Calculated properties

Pb₄SnS₄Se in C2/m, monoclinic, neutral point defect V_S (next to 6 Pb), 30-atom cell by HSEsol -> computed widest band gap in the vicinity of the Fermi level 0.627 eV, computed energy of the lowest unoccupied state relative to the highest occupied state 0.627 eV
Ni₂Pd₃AuZn₆ in I4mm, tetragonal by DFT (LDA) (remark: doubtful: it includes the strain energy of another functional's geometry) -> E_mix (ref. NiAu₂Zn₃ and NiPd₂Zn₃, both P4/mmm) -5.157 meV per atom
Ta5W4Al in P4/mmm, (101) surface, 9.6 Å film by optB88-vdW -> work function 4.21 eV
In₄SiGeS₁₀ in P1, triclinic by DFT-PBEsol -> cell volume per atom 27.1 Å³/atom
K₂AgCoH₆ in P-3m1, trigonal, neutral point defect Kᵢ, 30-atom cell, from the pure elements by AM05 (remark: doubtful: it includes the strain energy of another functional's geometry) -> defect formation enthalpy ΔH_f 1.46 eV
rutile MgF2 in P42/mnm, O substituting for F, 12.5% O by evGW0@r²SCAN -> computed widest band gap in the vicinity of the Fermi level 7.322 eV, computed energy of the lowest unoccupied state relative to the highest occupied state 7.322 eV; vs experiment: undoped MgF2 (P42/mnm): band gap 12.2 eV
La4SnPTe2 in P2/m, neutral P-on-Te antisite (site 2 of 2), 32-atom cell by hybrid DFT (HSE06) -> mean density of states in a window of roughly ±0.4 eV centred on E_F 0.260 states/eV per atom
Fe₂CoPt₃ in P4/mmm, tetragonal by MACE-MPA-0 (machine-learned potential) -> elastic modulus C44 115.7 GPa, VRH Poisson's ratio 0.308
NaCuMnSe2 in Cm, neutral Se-on-Cu antisite, 30-atom cell, from the pure elements by DFT (r2SCAN) (remark: doubtful: it includes the strain energy of another functional's geometry) -> defect formation enthalpy ΔH_f 2.16 eV
Cs₂NaAsBr₆ in Fm-3m, cubic, neutral point defect Naᵢ, 30-atom cell by hybrid DFT (HSE06) -> computed widest band gap in the vicinity of the Fermi level 2.914 eV, computed energy of the lowest unoccupied state relative to the highest occupied state 0.000 eV
Sc₂Te₃ in Immm, orthorhombic, neutral point defect V_Sc, 45-atom cell, Te-rich by DFT (r2SCAN) -> defect formation enthalpy ΔH_f 1.74 eV
(111) Sc₆Sn₂O surface in Fm-3m, cubic, 15.3 Å film by DFT-PBEsol -> mean density of states in a window of roughly ±0.2 eV centred on E_F 1.277 states/eV per atom